Computed values

Compound & Space group & Case & Method & Remark & Result \\
\hline
Hf$_{0.5}$Zr$_{0.5}$O$_{2}$, tetragonal, S.G. P42/nmc, cation sites 12.5% La and 12.5% Nb & - & zero stress, one Hf$_{12}$Zr$_{12}$La$_{4}$Nb$_{4}$O$_{64}$ special quasirandom structure (SQS) & HSE06 on r2SCAN+rVV10 geometries & not checked against measurements & calculated energy band gap (counting any defect levels) 4.77 eV \\
OH adsorbed on hydroxylated hexagonal La2O3(0001), with 10.0 OH per nm² & - & undissociated, 0.83 molecules/nm² & RPBE-D3//r2SCAN+rVV10 & not checked against measurements; one of several forms of this termination; the surface is metastable, as it has a lower form & E$_{ads}$ (negative for stable adsorption) -1.59 eV \\
bare Si(100), with buckled dimers (p(2×2)) & - & I atom (bonded to Si of the surface) of reacted HI (split into I (on Si) and H (on Si)), coverage 0.85 per nm² & PBEsol ΔSCF on r2SCAN+rVV10 geometries & its lab check passed, but had no case like this; other products may be lower & binding energy E$_{b}$ of the iodine 3d5/2 level with respect to the vacuum level of the surface without adsorbates (calibrated to one measured line) 624.53 eV \\
a free-standing (101) film of 8 cation layers cut from polar orthorhombic (Pca21) ZrO2 & - & polar axis c, with 1 H2O taken up on each face and 1 × (H⁺ taken off on the positive face and H⁺ added on the negative face) per 37 Å² cell & LDA on r2SCAN+rVV10 geometries & not checked against measurements; sensitive to the arrangement of H & E$_{vac}$ at the face with positive polarisation charge referenced to E$_{vac}$ at the face with negative polarisation charge -0.37 eV \\
amorphous ternary oxide containing gallium and zinc in a mole ratio of 1 to 5 & - & Ga atom (bonded to 4 O; 3.27 Å from the defect) at interstitial H (charge -1; as H on metal; nearest metals Zn at 1.7 Å, Zn at 2.0 Å, Zn at 2.2 Å, Zn at 3.0 Å and Ga at 3.2 Å) & LAK on r2SCAN geometries & such values missed their lab check; a learned potential made the glass; usually not the lowest form at this charge & ⁷¹Ga quadrupolar coupling constant C_Q 16.1 MHz \\
amorphous ternary oxide containing indium and zinc in a mole ratio of 2 to 1 & - & Zn atom (bonded to 4 O; 3.80 Å from the defect) at an O vacancy holding one H (charge +1; as H on metal; the missing O was bonded to 3 In; nearest metals In at 2.0 Å, In at 2.1 Å, In at 2.8 Å, In at 3.3 Å and In at 3.7 Å) & HSE06 on r2SCAN geometries & such values missed their lab check; a learned potential made the glass & C_Q (e²qQ/h) of ⁶⁷Zn 20.4 MHz \\
reaction of adsorbed hfac with adsorbed H$_{2}$O to give adsorbed Hhfac and adsorbed OH on Rh(211) & - & Hhfac: hexafluoroacetylacetone (enol), hfac: hexafluoroacetylacetonate & optB88-vdW//rev-vdW-DF2 & not checked against measurements & surface reaction energy ΔE, each adsorbate in its own cell -0.37 eV \\
AlN (wurtzite), Be content 4.17% and Hf content 4.17% of cation sites & - & zero stress, one Al$_{44}$Be$_{2}$Hf$_{2}$N$_{48}$ special quasirandom structure (SQS) & r2SCAN+rVV10 & - & mean Born effective charge of Al, ⊥ c 2.55 e; mean Z*$_{zz}$ of Al (z ∥ c) 2.71 e; mean Born effective charge of Be, ⊥ c 1.83 e; mean Z*$_{zz}$ of Be (z ∥ c) 1.85 e; mean Born effective charge of Hf, ⊥ c 3.37 e; mean Z*$_{zz}$ of Hf (z ∥ c) 3.90 e \\
gaseous Ru(NMe2) & - & name: (dimethylamido)ruthenium & r2SCAN-D4//ωB97X-D3(BJ) & not checked against measurements; not a one-electron transition, so may not be a spectrum's first strong band & VIE 6.72 eV \\
gaseous CuBr & - & name: copper monobromide & B2GP-PLYP-D3(BJ)//ωB97X-D3(BJ) & not checked against measurements & vertical electron affinity 1.31 eV; adiabatic electron affinity 1.35 eV; vertical photodetachment energy of the anion 1.49 eV \\
the reaction NH3* + O* → NH2* + OH* on Ir(211) & - & - & harmonic transition-state theory on RPBE//rev-vdW-DF2 & the barrier may be too low, as DFT didn't follow the whole path & log10 of the forward reaction rate per site in s⁻¹ at unit coverages and 200 °C 5.7; log10 of the forward reaction rate per site in s⁻¹ at unit coverages and 300 °C 6.9; log10 of the forward reaction rate per site in s⁻¹ at unit coverages and 400 °C 7.7; log10 of the site-normalized backward rate constant in s⁻¹ at unit coverages, 300 °C 5.1 \\
InGaZnO4 & P2/m & Al on Zn's site next to Li on Zn's site, Ga and Zn ordered in rows, charge 0, atom: O with 2 Ga at 1.87 to 2.03 Å, 1 Li at 1.96 Å and 1 Zn at 1.96 Å, 2.0 Å from the defect & PBEsol ΔSCF on r2SCAN geometries & such values missed their lab check & O 1s binding energy shift with respect to the corresponding site in the pristine bulk -0.36 eV; O 1s core-level binding energy shift relative to the average over O sites in the perfect crystal -0.26 eV \\
product complex of the gas-phase reaction Si(CH3)2(N(CH3)2)2 + B(OH)(OSiH3)2 → Si(CH3)2(N(CH3)2)(OB(OSiH3)2) + HN(CH3)2 & - & singlet; second reactant: a molecular model of boron's hydroxyl; surface modeled: silica & ωB97X-D3(BJ) & - & d(Si–N) for the bond broken by the reaction 3.34 Å; MBO of the Si–N bond that breaks in the reaction 0.00; d(H–O) for the bond broken by the reaction 2.50 Å; MBO of the H–O bond that breaks in the reaction 0.00; Si–O separation for the bond created by the reaction 1.64 Å; Si-O Mayer bond order (bond formed by the reaction) 1.17 \\
AlH(CH$_{3}$) adsorbed on Al-terminated RuAl(100) precovered with 22.3 Ru per nm² & - & supercell area of 1.07 nm² & optB88-vdW//rev-vdW-DF2 & the same calculation in rev-vdW-DF2 missed its lab check on clean surfaces; a bond is so stretched that an adsorbate may be little more than its pieces; the program warned about an electronic state; the layer is metastable & ΔE$_{form}$ with Al(s) and CH$_{4}$(g) as reference states -2.63 eV; coverage-induced change in adsorption energy from the clean surface (positive if weaker) -2.68 eV \\
HfF$_{4}$ (100) surface & - & reaction Hf(CH3)* + F* + CH4(g) → Hf(CH3)2* + HF(g) at a top Hf atom (originally bonded to 6 F), 1.52 nm² supercell & r2SCAN+rVV10 & not checked against measurements & reaction energy of the ligand uptake step 2.63 eV \\
wurtzite aluminum nitride & - & carbon in an interstitial position, charge -2, atom: Al with 1 C at 1.80 Å and 3 N at 1.89 to 1.92 Å, 1.8 Å from the defect & PBEsol ΔSCF on r2SCAN geometries & such values missed their lab check, which had only other elements & Al 2p core-level binding energy shift from the defect-free crystal -2.16 eV \\
w-AlN:Lu with Lu at 25% of cation sites & - & no applied stress, one SQS realization with cell contents Al$_{36}$Lu$_{12}$N$_{48}$, uniformly poled (one domain) & HSE06 & not checked against measurements & piezoelectric tensor element e33 2.02 C m⁻²; piezoelectric tensor element e31 -0.72 C m⁻²; piezoelectric tensor element e15 -0.32 C m⁻²; substrate-clamped piezoelectric coefficient (e$_{31}$,f) -1.69 C m⁻² \\
oxygen at the [1-10] tilt Σ11 (113) symmetric coincidence-site-lattice grain boundary in FCC Al & - & solute concentration at the boundary of 1 atom/0.93 nm² & r2SCAN & only its sign was checked against measurements & Rice-Wang change in cleavage work per impurity atom (negative when embrittling), impurity at its minimum-energy site on either cleaved surface -0.45 eV; change in work of separation per unit area (solute at its most stable site on either fracture surface) -0.08 J/m² \\
gaseous BH3(CO)⁻ & - & doublet, anion of: carbonyltrihydridoboron & ωB97X-D3(BJ) & - & maximum Hirshfeld spin population ρ$_{s}$(H) 0.03; carbonyl ligand Hirshfeld spin population 0.82 \\
β-Si3N4(0001) with 6.0 NH2 and 6.0 NH per nm² & - & F atom (in F4H2MoN; bonded to Mo; accepting an H bond from N; one of 3 alike) of the adsorbed product of the step N-MoF5* + NH3 → N-MoF4(NH2)* + HF (earlier: MoF6 binds at N-H and loses F as HF), coverage 0.67 per nm² & r2SCAN ΔSCF on r2SCAN+rVV10 geometries & not checked against measurements; the product may have lower forms & chemical shift ΔE$_{b}$ of the fluorine 1s binding energy relative to fluorine bonded to molybdenum in MoF$_{6}$ vapour -5.41 eV; initial-state contribution to the F 1s core-level shift relative to F bonded to Mo in gas-phase MoF$_{6}$ -4.26 eV; final-state relaxation contribution to the F 1s chemical shift from fluorine bonded to molybdenum in the free MoF$_{6}$ molecule -1.15 eV \\
gaseous Mn(allyl) & - & name: (allyl)manganese & r2SCAN-D4//ωB97X-D3(BJ) & not checked against measurements & VIE 7.07 eV; first adiabatic ionization energy 6.79 eV; vertical electron affinity 0.44 eV; adiabatic electron affinity 0.40 eV; vertical photodetachment energy of the anion 0.82 eV \\
atomic H adlayer on Si/Ti-terminated Ti$_{5}$Si$_{3}$(0001) & - & supercell area of 1.44 nm² & rev-vdW-DF2 & not checked against measurements; the program warned about an electronic state & adsorbate formation energy averaged over the layer, 0.7 nm⁻², with the chemical potential set by H$_{2}$(g) -1.35 eV; adsorbate formation energy averaged over the layer, 20.8 nm⁻², with the chemical potential set by H$_{2}$(g) -0.30 eV \\
gas-phase reaction Sc(acac)3 → Sc(acac)2(CH3) + CH3C(O)CHCO & - & acac: acetylacetonate & rev-vdW-DF2//PBE0-D3(BJ) & not checked against measurements & Δ$_{r}$H(298 K) 334.1 kJ/mol \\
gas-phase reaction Te(NEtMe)2 → TeH(NEtMe) + MeN=CHMe & - & - & PBE0-D3(BJ) & - & magnitude of the imaginary frequency at the transition state 438 cm-1; C···H separation in the TS structure for the bond undergoing scission 1.328 Å; Te···N separation in the TS structure for the bond undergoing scission 2.594 Å; interatomic distance between tellurium and hydrogen in the transition state, for the bond that forms 1.949 Å \\
H2O impurity (one molecule, intact or as two OH) in amorphous 3:1:1 In-Ga-Zn oxide & - & at a site beside a void where it rests at charge 0 as two hydroxyls, with O bonded to In at 2.15 Å, In at 2.18 Å, Zn at 2.24 Å, and O bonded to In at 2.12 Å, In at 2.29 Å & r2SCAN & a learned potential made the glass; not checked against measurements, and a related check on crystals missed; one site in one model & E(2 OH) − E(intact molecule) -0.44 eV \\
cubic scandium(III) oxide & Ia-3 & tungsten on the scandium site, at the 8a Wyckoff position with 6 O nearest neighbours, average distance 2.12 Å & DD-RSH-CAM & spin-orbit coupling matters here, and is left out; less sure for a partly filled d or f shell; the host's gap may be too wide & ε(0/-1) − E$_{v}$ 6.52 eV; E$_{c}$ − ε(0/-1) 0.76 eV \\
reaction dmap* → CH3N(CH3)CH2C(CH3)O* + H* on Ni/Si-terminated NiSi(010) (axes b < a < c) & - & dmap: 1-dimethylamino-2-propoxide & harmonic transition-state theory on optB88-vdW//rev-vdW-DF2 & the same calculation in rev-vdW-DF2 missed its lab check on barriers; the barrier may be too low, as DFT didn't follow the whole path & log10 k$_{f}$(200 °C) in s⁻¹ 2.1; log10 k$_{f}$(300 °C) in s⁻¹ 4.0; log10 k$_{f}$(400 °C) in s⁻¹ 5.3; log10 of the site-normalized backward rate constant in s⁻¹ at unit coverages, 300 °C 1.1 \\
gas-phase reaction Ir(EtCp)(C2H4)2 → Ir(EtCp)(C2H4) + C2H4 & - & - & ωB97M(2)//PBE0-D3(BJ) & not checked against measurements & ΔH$_{diss}$(298 K) of the bond 211.9 kJ/mol \\
gaseous SiF3(OMe) & - & name: trifluoro(methoxy)silane & ωB97M-V without VV10//ωB97X-D3(BJ) & not checked against measurements & static isotropic electronic polarizability α$_{iso}$ 5.75 Å^3 \\
TiHI3* + H* → TiI3* + H2* over the Al-terminated γ-TiAl (110) surface & - & - & harmonic transition-state theory on optB88-vdW//rev-vdW-DF2 & the same calculation in rev-vdW-DF2 missed its lab check on barriers; the saddle is only one stage's, and another may be higher; a lower path, on which other bonds change too, may exist; DFT didn't follow the whole path & log10 of the forward reaction rate per site in s⁻¹ at unit coverages and 200 °C -1.4; log10 of the forward reaction rate per site in s⁻¹ at unit coverages and 300 °C 1.2; log10 of the forward reaction rate per site in s⁻¹ at unit coverages and 400 °C 3.0; log10 of the site-normalized backward rate constant in s⁻¹ at unit coverages, 300 °C 6.0 \\
amorphous SiO2 with 4.1 OH per nm² & - & band of the N-C stretch of CH2 bonded to C and N (mixed with the N-C stretch of CH3 bonded to N; skeletal bend at Hf bonded to two N and two O; 2 modes per cell) at the reacting site after the step O-H* + O-Hf(NEtMe)3* → (O)2Hf(NEtMe)2* + HNEtMe (earlier: Hf(NEtMe)4 binds at O-H and loses NEtMe as HNEtMe), 1.5 nm² cell & PBEsol & one small patch, and a learned potential made the glass; the product may have lower forms & mean length of the bonds involved in the stretch 1.454 Å \\
monoclinic Pt$_{3}$Si & - & - & RPBE//rev-vdW-DF2 & not checked against measurements & harmonic formation free energy at 200 °C -0.509 eV/atom; harmonic formation free energy at 300 °C -0.510 eV/atom; harmonic formation free energy at 400 °C -0.511 eV/atom \\